DFT results

Compound  Space group  Functional  Remark  net magnetization [μB per atom]
Zr4CoCu3  P4/mmm  r2SCAN  the magnetic order is undecided  0.27
Ca3Pd4Ge4  Immm, orthorhombic  r2SCAN  -  0.00